First-principles data

polar orthorhombic (Pca21) ZrO2 with Ce on 6.25% of the cation sites, with the dopants filling adjacent cation planes in turn, normal to the polar phase's c axis, stress-free, Zr30Ce2O64 cell, single domain, axis 1 the long one and 3 along the polarization as counted from fluorite | r2SCAN+rVV10 | clamped-ion piezoelectric constant e33: 0.66 C/m² | internal-relaxation part of the piezoelectric stress coefficient e33: -2.51 C/m² | clamped-ion elastic constant C33: 416 GPa